Relaxed structures from a DFT study of As on Ga's site at the As core of the Lomer edge dislocation in GaAs (F-43m)

They can include metastable forms and reference structures, such as a clean host or a free molecule. Learned potentials proposed many of the starting structures, and made any amorphous part.

The defect in the dipole's cell (As281Ga279), relaxed in r2SCAN:
560
Lattice="19.9079 -20.1493 -2.0116 19.9108 20.1493 1.9971 0 0 16.0337" pbc="T T T"
Ga 19.944 -18.016 -0.003
As 18.04 -16.561 0.025
As 22.037 -16.571 -0.005
Ga 20.433 -12.252 0.024
Ga 24.426 -12.278 -0.011
Ga 16.541 -12.149 -0.002
Ga 12.632 -11.98 -0.004
As 26.507 -10.88 -0.012
As 18.529 -10.76 0.008
As 22.449 -10.805 -0.02
As 10.618 -10.673 -0.004
As 14.64 -10.68 -0.005
Ga 8.638 -6.677 -0.004
Ga 12.606 -6.678 -0.008
Ga 16.513 -6.575 -0.015
Ga 20.372 -6.46 0
Ga 24.404 -6.429 0.01
Ga 28.475 -6.372 -0.008
Ga 32.583 -6.38 -0.011
As 10.622 -5.366 -0.006
As 6.732 -5.226 -0.004
As 14.516 -5.233 -0.011
As 18.356 -5.031 -0.006
As 22.325 -5.015 -0.003
As 34.694 -4.979 -0.011
As 26.377 -4.946 0.002
As 30.529 -4.854 -0.01
Ga 9.399 -1.237 -0.006
Ga 11.834 -1.239 -0.005
Ga 5.55 -0.821 -0.003
Ga 15.677 -0.82 -0.007
Ga 1.537 -0.747 0
Ga 19.691 -0.738 -0.007
Ga 23.728 -0.692 -0.007
Ga 37.317 -0.707 -0.014
Ga 27.82 -0.617 -0.008
Ga 33.223 -0.63 -0.012
As 19.552 -19.416 2
Ga 18.286 -15.107 2
Ga 22.258 -15.145 1.998
As 20.327 -13.682 2.012
As 24.342 -13.734 1.994
As 16.475 -13.527 2
Ga 18.532 -9.354 2.005
Ga 22.456 -9.363 1.991
Ga 26.498 -9.39 1.993
Ga 30.522 -9.402 1.993
Ga 10.618 -9.331 2.001
Ga 14.629 -9.333 1.999
As 8.609 -8.017 2.001
As 12.627 -8.017 1.999
As 16.579 -7.932 1.999
As 20.472 -7.894 1.997
As 24.465 -7.921 1.993
As 28.51 -7.874 1.993
Ga 10.618 -4.032 1.998
Ga 6.847 -3.863 1.999
Ga 14.392 -3.867 1.994
Ga 18.159 -3.619 1.998
Ga 22.131 -3.585 1.998
Ga 26.232 -3.5 2.003
Ga 34.828 -3.524 1.993
Ga 30.529 -3.361 1.995
As 8.794 -2.513 1.998
As 12.443 -2.517 1.997
As 5.121 -2.215 2.001
As 16.109 -2.212 1.997
As 20.047 -2.142 1.998
As 24.061 -2.108 1.998
As 36.989 -2.124 1.992
As 28.233 -2.01 2
As 32.823 -2.029 1.993
Ga 8.177 1.914 1.999
Ga 13.046 1.91 1.998
Ga 4.049 2.095 2.005
Ga 17.176 2.101 1.997
Ga 21.19 2.15 1.996
Ga 25.128 2.21 1.996
Ga 35.901 2.165 2.008
Ga 28.789 2.688 1.993
Ga 32.253 2.675 1.994
As 10.611 3.109 1.999
As 6.231 3.473 1.998
As 14.989 3.468 1.998
As 19.095 3.586 1.997
As 23.067 3.64 1.996
As 26.767 3.938 1.994
As 34.28 3.917 1.994
As 30.527 4.279 1.992
Ga 8.595 7.72 2
Ga 12.63 7.718 1.999
Ga 16.709 7.865 1.998
Ga 20.703 7.9 1.997
Ga 24.597 8.01 1.995
Ga 28.513 8.172 1.994
As 10.614 9.243 2
As 14.629 9.264 1.999
As 18.688 9.336 1.998
As 22.61 9.396 1.995
As 26.505 9.471 1.995
Ga 24.648 13.584 1.994
Ga 16.766 13.678 1.999
Ga 20.776 13.672 1.997
As 18.825 15.119 1.998
As 22.789 15.11 1.996
Ga 19.947 -18.011 4.001
As 22.043 -16.572 4
As 18.067 -16.523 4.001
Ga 20.449 -12.25 4.001
Ga 24.431 -12.281 3.999
Ga 16.548 -12.144 4.002
Ga 12.634 -11.981 4.004
As 26.509 -10.881 3.998
As 18.536 -10.758 4.001
As 22.456 -10.804 3.999
As 10.619 -10.674 4.004
As 14.642 -10.68 4.003
Ga 8.635 -6.674 4.005
Ga 12.6 -6.674 4.003
Ga 16.499 -6.559 4.002
Ga 20.37 -6.469 4
Ga 24.378 -6.464 3.998
Ga 28.467 -6.377 3.996
Ga 32.579 -6.381 3.996
As 10.617 -5.361 4.004
As 6.729 -5.223 4.004
As 14.504 -5.222 4.003
As 18.356 -5.034 4.001
As 22.319 -5.02 4
As 26.357 -4.969 3.998
As 34.691 -4.98 3.996
As 30.522 -4.858 3.996
Ga 9.401 -1.239 4.003
Ga 11.836 -1.244 4.004
Ga 1.54 -0.751 4.01
Ga 5.554 -0.824 4.007
Ga 15.675 -0.82 4.002
Ga 19.688 -0.736 4.001
Ga 23.727 -0.689 4
Ga 37.317 -0.707 3.998
Ga 27.823 -0.608 3.999
Ga 33.221 -0.634 4.003
As 7.75 0.53 4.004
As 13.479 0.529 4.002
As 3.675 0.689 4.008
As 17.551 0.697 4.001
As 21.583 0.75 4
As 25.623 0.824 4
As 35.408 0.794 4.008
As 31.763 1.338 3.998
As 29.279 1.356 3.999
Ga 10.613 4.634 4.004
Ga 6.398 4.911 4.005
Ga 14.828 4.91 4.003
Ga 18.883 5.009 4.001
Ga 22.85 5.056 4
Ga 26.679 5.31 3.998
Ga 34.37 5.296 3.994
Ga 30.527 5.578 3.997
As 8.577 6.215 4.004
As 12.648 6.214 4.004
As 16.793 6.412 4.002
As 20.812 6.477 4.001
As 24.664 6.634 3.999
As 28.518 6.838 3.998
As 32.538 6.834 3.996
Ga 14.641 10.754 4.003
Ga 18.688 10.781 4.002
Ga 22.613 10.789 4
Ga 26.517 10.817 3.999
As 16.677 12.217 4.003
As 20.672 12.248 4.001
As 24.566 12.216 3.999
As 12.629 12.271 4.004
Ga 19.012 16.549 4.002
Ga 22.984 16.522 4
As 21.093 17.996 4.001
As 19.551 -19.416 6.002
Ga 18.287 -15.106 6.002
Ga 22.258 -15.145 6.002
As 20.327 -13.681 5.989
As 24.342 -13.734 6.004
As 16.475 -13.526 6.004
Ga 18.532 -9.354 5.997
Ga 22.456 -9.362 6.007
Ga 26.498 -9.39 6.002
Ga 30.522 -9.402 6.002
Ga 10.618 -9.331 6.008
Ga 14.629 -9.333 6.006
As 8.609 -8.016 6.009
As 12.627 -8.016 6.008
As 16.579 -7.932 6.005
As 20.472 -7.894 6.004
As 24.465 -7.92 6.004
As 28.51 -7.874 6.001
Ga 10.617 -4.03 6.01
Ga 6.848 -3.864 6.01
Ga 14.392 -3.867 6.013
Ga 18.159 -3.619 6.004
Ga 22.131 -3.585 6.001
Ga 26.23 -3.502 5.994
Ga 34.826 -3.526 6
Ga 30.524 -3.365 5.999
As 8.793 -2.511 6.009
As 12.443 -2.516 6.012
As 5.122 -2.217 6.011
As 16.109 -2.211 6.006
As 20.047 -2.142 6.004
As 24.06 -2.109 6.001
As 36.99 -2.129 5.999
As 28.231 -2.013 5.998
As 32.814 -2.038 5.999
Ga 8.181 1.91 6.01
Ga 13.047 1.91 6.007
Ga 4.053 2.092 6.012
Ga 17.177 2.101 6.005
Ga 21.19 2.15 6.004
Ga 25.129 2.211 6.004
Ga 35.914 2.194 5.999
Ga 28.79 2.69 6.003
Ga 32.256 2.676 6.001
As 10.613 3.108 6.009
As 6.237 3.467 6.01
As 14.989 3.468 6.007
As 19.095 3.586 6.006
As 23.067 3.64 6.005
As 26.767 3.939 6.003
As 34.279 3.926 6
As 30.529 4.28 6.002
Ga 8.597 7.719 6.009
Ga 12.631 7.718 6.008
Ga 16.709 7.865 6.007
Ga 20.703 7.9 6.005
Ga 24.597 8.01 6.003
Ga 28.513 8.172 6.002
As 10.614 9.243 6.009
As 14.629 9.264 6.007
As 18.688 9.336 6.006
As 22.61 9.397 6.004
As 26.505 9.471 6.003
Ga 24.647 13.585 6.003
Ga 16.764 13.677 6.007
Ga 20.775 13.671 6.005
As 18.824 15.117 6.005
As 22.788 15.109 6.004
Ga 19.944 -18.016 8.005
As 18.04 -16.56 7.977
As 22.036 -16.57 8.005
Ga 20.433 -12.251 7.977
Ga 24.426 -12.278 8.009
Ga 16.541 -12.149 8.006
Ga 12.632 -11.98 8.011
As 26.507 -10.88 8.007
As 18.529 -10.76 7.995
As 22.45 -10.804 8.018
As 10.618 -10.673 8.012
As 14.64 -10.68 8.01
Ga 8.638 -6.676 8.015
Ga 12.605 -6.678 8.014
Ga 16.512 -6.575 8.019
Ga 20.371 -6.459 8
Ga 24.403 -6.43 7.988
Ga 28.474 -6.373 8.003
Ga 32.582 -6.38 8.005
As 10.621 -5.365 8.014
As 6.732 -5.225 8.014
As 14.515 -5.233 8.018
As 18.356 -5.031 8.008
As 22.325 -5.014 8.003
As 34.694 -4.98 8.005
As 26.377 -4.947 7.995
As 30.527 -4.856 8.005
Ga 9.399 -1.236 8.015
Ga 11.834 -1.239 8.014
Ga 1.539 -0.751 8.014
Ga 5.553 -0.824 8.015
Ga 15.677 -0.82 8.011
Ga 19.691 -0.738 8.009
Ga 23.728 -0.692 8.007
Ga 37.316 -0.707 8
Ga 27.82 -0.617 8.005
Ga 33.219 -0.635 7.997
As 7.748 0.531 8.016
As 13.48 0.53 8.012
As 3.674 0.69 8.016
As 17.553 0.698 8.009
As 21.585 0.749 8.008
As 25.623 0.822 8.008
As 35.407 0.793 7.99
As 29.276 1.349 8.005
As 31.762 1.336 8.003
Ga 10.613 4.634 8.013
Ga 6.398 4.911 8.015
Ga 14.828 4.911 8.011
Ga 18.883 5.009 8.01
Ga 22.85 5.056 8.009
Ga 26.679 5.311 8.007
Ga 34.37 5.296 8.006
Ga 30.527 5.578 8.006
As 8.577 6.215 8.014
As 12.649 6.214 8.012
As 16.793 6.412 8.011
As 20.812 6.477 8.009
As 24.664 6.634 8.008
As 28.518 6.839 8.007
As 32.539 6.835 8.005
Ga 14.641 10.754 8.012
Ga 18.688 10.781 8.011
Ga 22.613 10.79 8.008
Ga 26.517 10.817 8.007
As 16.677 12.218 8.011
As 20.672 12.248 8.009
As 24.566 12.216 8.007
As 12.629 12.272 8.012
Ga 19.012 16.546 8.01
Ga 22.985 16.519 8.009
As 21.094 17.992 8.009
As 20.229 -13.767 9.899
As 19.548 -19.413 10.012
Ga 18.216 -15.173 9.978
Ga 22.233 -15.142 10.007
As 24.316 -13.716 10.024
As 16.46 -13.54 10.002
Ga 18.581 -9.375 9.996
Ga 26.511 -9.381 10.006
Ga 10.625 -9.333 10.018
Ga 14.644 -9.341 10.018
Ga 22.508 -9.286 9.977
As 8.615 -8.019 10.019
As 12.639 -8.023 10.018
As 16.609 -7.957 10.026
As 20.489 -7.878 10.006
As 24.509 -7.872 9.985
As 28.521 -7.869 10.008
Ga 10.618 -4.031 10.018
Ga 6.847 -3.864 10.019
Ga 14.392 -3.866 10.018
Ga 18.162 -3.619 10.013
Ga 22.134 -3.587 10.01
Ga 26.229 -3.507 10.009
Ga 34.828 -3.524 10.008
Ga 30.529 -3.363 10.009
As 8.794 -2.513 10.018
As 12.444 -2.515 10.018
As 5.122 -2.215 10.021
As 16.111 -2.212 10.015
As 20.05 -2.143 10.013
As 24.062 -2.11 10.011
As 36.989 -2.124 10.006
As 28.23 -2.015 10.01
As 32.823 -2.03 10.008
Ga 8.176 1.915 10.021
Ga 13.047 1.911 10.016
Ga 4.048 2.095 10.02
Ga 17.177 2.101 10.014
Ga 21.19 2.149 10.013
Ga 25.128 2.209 10.012
Ga 35.9 2.165 9.989
Ga 28.788 2.686 10.01
Ga 32.252 2.674 10.006
As 10.611 3.109 10.018
As 6.23 3.474 10.023
As 14.99 3.468 10.015
As 19.096 3.586 10.014
As 23.067 3.64 10.013
As 26.767 3.937 10.011
As 34.279 3.916 10.006
As 30.525 4.278 10.009
Ga 8.595 7.72 10.019
Ga 12.63 7.719 10.017
Ga 16.709 7.865 10.015
Ga 20.703 7.9 10.013
Ga 24.597 8.01 10.012
Ga 28.513 8.173 10.01
As 10.614 9.243 10.018
As 14.629 9.264 10.016
As 18.688 9.336 10.015
As 22.61 9.397 10.012
As 26.505 9.472 10.011
Ga 24.649 13.584 10.012
Ga 16.766 13.677 10.016
Ga 20.777 13.671 10.014
As 18.825 15.117 10.015
As 22.79 15.109 10.014
Ga 19.941 -18.015 12.018
As 22.025 -16.56 12.017
As 18.048 -16.544 12.018
As 20.545 -12.323 12.018
Ga 16.568 -12.195 12.019
Ga 24.43 -12.23 12.016
Ga 12.651 -11.982 12.02
As 26.528 -10.868 12.014
As 18.575 -10.796 12.018
As 10.632 -10.677 12.021
As 14.677 -10.695 12.019
As 22.591 -10.604 12.015
Ga 8.638 -6.676 12.022
Ga 12.606 -6.677 12.02
Ga 16.513 -6.571 12.019
Ga 20.375 -6.461 12.017
Ga 24.393 -6.449 12.016
Ga 28.474 -6.374 12.014
Ga 32.584 -6.38 12.013
As 10.622 -5.365 12.021
As 6.732 -5.226 12.022
As 14.515 -5.232 12.02
As 18.359 -5.031 12.018
As 22.327 -5.017 12.017
As 26.368 -4.959 12.015
As 34.694 -4.979 12.013
As 30.528 -4.855 12.014
Ga 9.399 -1.237 12.021
Ga 11.834 -1.239 12.021
Ga 5.55 -0.821 12.025
Ga 15.677 -0.819 12.019
Ga 1.537 -0.747 12.024
Ga 19.692 -0.738 12.018
Ga 23.729 -0.693 12.016
Ga 37.317 -0.707 12.011
Ga 27.82 -0.616 12.015
Ga 33.223 -0.63 12.013
As 7.747 0.53 12.024
As 13.48 0.53 12.019
As 3.671 0.695 12.026
As 17.553 0.698 12.018
As 21.586 0.749 12.017
As 25.623 0.822 12.017
As 35.414 0.799 12.008
As 29.277 1.349 12.014
As 31.763 1.339 12.013
Ga 10.607 4.636 12.021
Ga 6.379 4.923 12.028
Ga 14.826 4.911 12.019
Ga 18.882 5.009 12.018
Ga 22.849 5.055 12.017
Ga 26.677 5.309 12.015
Ga 34.352 5.291 12.009
Ga 30.52 5.577 12.014
As 8.569 6.217 12.024
As 12.646 6.214 12.021
As 16.792 6.412 12.019
As 20.812 6.477 12.018
As 24.663 6.633 12.016
As 28.514 6.839 12.015
As 32.53 6.835 12.012
Ga 10.622 10.749 12.021
Ga 14.644 10.754 12.02
Ga 18.69 10.781 12.019
Ga 22.615 10.789 12.017
Ga 26.521 10.816 12.016
As 16.68 12.218 12.02
As 20.674 12.248 12.018
As 24.569 12.215 12.016
As 12.634 12.273 12.021
Ga 19.012 16.549 12.018
Ga 22.984 16.522 12.018
As 21.093 17.996 12.017
As 19.548 -19.413 14.024
Ga 22.233 -15.143 14.027
As 24.316 -13.716 14.008
As 16.46 -13.54 14.036
Ga 18.581 -9.375 14.04
Ga 26.512 -9.381 14.022
Ga 10.625 -9.333 14.024
Ga 14.644 -9.342 14.02
As 8.615 -8.019 14.025
As 12.639 -8.023 14.021
As 16.609 -7.958 14.012
As 20.489 -7.878 14.028
As 24.509 -7.872 14.047
As 28.522 -7.868 14.021
Ga 10.619 -4.031 14.025
Ga 6.847 -3.864 14.026
Ga 14.392 -3.866 14.023
Ga 18.163 -3.619 14.022
Ga 22.134 -3.587 14.023
Ga 26.229 -3.507 14.021
Ga 34.828 -3.525 14.018
Ga 30.528 -3.362 14.018
As 8.794 -2.513 14.024
As 12.444 -2.516 14.025
As 5.121 -2.216 14.028
As 16.111 -2.212 14.022
As 20.051 -2.143 14.022
As 24.062 -2.11 14.022
As 36.989 -2.125 14.016
As 28.23 -2.015 14.02
As 32.822 -2.031 14.017
Ga 8.175 1.914 14.027
Ga 13.047 1.911 14.023
Ga 4.041 2.103 14.029
Ga 17.177 2.101 14.022
Ga 21.19 2.149 14.021
Ga 25.127 2.208 14.021
Ga 35.901 2.181 14.015
Ga 28.788 2.685 14.019
Ga 32.25 2.674 14.017
As 10.609 3.109 14.025
As 6.227 3.471 14.027
As 14.989 3.469 14.024
As 19.095 3.586 14.022
As 23.066 3.639 14.022
As 26.766 3.937 14.019
As 34.273 3.922 14.017
As 30.523 4.278 14.018
Ga 8.605 7.726 14.026
Ga 12.636 7.72 14.025
Ga 16.712 7.865 14.024
Ga 20.705 7.9 14.022
Ga 24.601 8.01 14.02
Ga 28.52 8.173 14.019
As 10.624 9.245 14.026
As 14.634 9.264 14.024
As 18.691 9.336 14.023
As 22.613 9.396 14.021
As 26.51 9.471 14.02
Ga 24.648 13.584 14.02
Ga 16.766 13.678 14.024
Ga 20.777 13.672 14.022
As 18.825 15.119 14.022
As 22.789 15.11 14.022
Ga 18.216 -15.174 14.058
As 20.229 -13.769 14.136
Ga 22.509 -9.286 14.055
As 7.747 0.53 16.03
As 13.48 0.53 16.027
As 3.671 0.694 16.031
As 17.553 0.698 16.026
As 21.585 0.749 16.026
As 25.623 0.822 16.026
As 35.413 0.799 16.022
As 29.277 1.349 16.024
As 31.762 1.339 16.022
Ga 10.607 4.636 16.029
Ga 6.379 4.922 16.026
Ga 14.826 4.911 16.028
Ga 18.882 5.009 16.027
Ga 22.849 5.056 16.025
Ga 26.677 5.31 16.023
Ga 34.353 5.291 16.024
Ga 30.521 5.578 16.021
As 8.569 6.217 16.029
As 12.646 6.214 16.029
As 16.792 6.411 16.028
As 20.812 6.477 16.026
As 24.663 6.633 16.024
As 28.514 6.839 16.023
As 32.531 6.836 16.023
Ga 10.622 10.749 16.03
Ga 14.645 10.754 16.028
Ga 18.69 10.781 16.027
Ga 22.615 10.79 16.025
Ga 26.521 10.816 16.024
As 16.68 12.218 16.028
As 20.673 12.249 16.026
As 24.568 12.215 16.024
As 12.635 12.273 16.03
Ga 19.012 16.549 16.027
Ga 22.983 16.522 16.026
As 21.092 17.997 16.026
